tetragonal ZnMg3Te4 in I-42m, No. 121, (110) slab, against: water by band alignment (HSE06, as a correction to r²SCAN+rVV10) -> HSE06 driving force for photocatalytic H₂ evolution at pH 7 0.81 eV, VBM offset below the O₂/H₂O redox level at pH 7 (HSE06) 0.94 eV, lesser of the H₂ and O₂ evolution margins in neutral water at the lowest-energy facet with the HSE06 hybrid functional 0.81 eV
NaLi7Zn4Ge4Se8S8 in P1, (010) surface, against: water by band alignment (HSE06, as a correction to r²SCAN+rVV10) (remark: from the mean of two faces 0.6 eV apart) -> HSE06 driving force for photocatalytic H₂ evolution at pH 7 0.94 eV, VBM offset below the O₂/H₂O redox level at pH 7 (HSE06) 0.80 eV, lesser of the H₂ and O₂ evolution margins in neutral water at the lowest-energy facet with the HSE06 hybrid functional 0.80 eV
monoclinic W2Si2SeS7 in Pc, No. 7, (010) slab, against: water by band alignment (HSE06, as a correction to r²SCAN+rVV10) -> HSE06 driving force for photocatalytic H₂ evolution at pH 7 0.60 eV, VBM offset below the O₂/H₂O redox level at pH 7 (HSE06) 0.60 eV, lesser of the H₂ and O₂ evolution margins in neutral water at the lowest-energy facet with the HSE06 hybrid functional 0.60 eV
LiAl3As2S2 in Pmc21, (010) surface, against: water by band alignment (HSE06, as a correction to r²SCAN+rVV10) -> HSE06 driving force for photocatalytic H₂ evolution at pH 7 1.39 eV, VBM offset below the O₂/H₂O redox level at pH 7 (HSE06) 0.00 eV, lesser of the H₂ and O₂ evolution margins in neutral water at the lowest-energy facet with the HSE06 hybrid functional 0.00 eV
AlP in Pbca, (100) surface, against: water by band alignment (HSE06, as a correction to r²SCAN+rVV10) -> HSE06 driving force for photocatalytic H₂ evolution at pH 7 0.67 eV, VBM offset below the O₂/H₂O redox level at pH 7 (HSE06) 0.83 eV, lesser of the H₂ and O₂ evolution margins in neutral water at the lowest-energy facet with the HSE06 hybrid functional 0.67 eV
monoclinic ZnLi2GeSe2S2 in C2, No. 5, (121) slab by band alignment (HSE06, as a correction to r²SCAN+rVV10) (remark: from the mean of two faces 0.3 eV apart; a learned potential puts a cut that couldn't be used 0.06 J/m² lower) -> HSE06 driving force for photocatalytic H₂ evolution at pH 7 0.27 eV, VBM offset below the O₂/H₂O redox level at pH 7 (HSE06) 1.84 eV, lesser of the H₂ and O₂ evolution margins in neutral water at the lowest-energy facet with the HSE06 hybrid functional 0.27 eV
monoclinic WBS4 in P21, No. 4, (001) slab, against: water by band alignment (HSE06, as a correction to r²SCAN+rVV10) -> HSE06 driving force for photocatalytic H₂ evolution at pH 7 0.60 eV, VBM offset below the O₂/H₂O redox level at pH 7 (HSE06) 0.62 eV, lesser of the H₂ and O₂ evolution margins in neutral water at the lowest-energy facet with the HSE06 hybrid functional 0.60 eV